First-principles data

We ran PBEsol + Landauer transport on Co at the Σ9 (221)[11̄0] symmetric tilt grain boundary in fcc Rh (substituting for Rh, 2.31 solute atoms per nm²) (remark: the same calculation in r2SCAN missed its lab check on pure metals' clean boundaries; the functionals differ widely on the added resistance; what a magnetic solute adds depends strongly on the functional; may not be converged) and found that its specific resistance of one spin channel alone (spin up) is 0.818 fΩ m² and its specific resistance of one spin channel alone (spin down) is 0.858 fΩ m².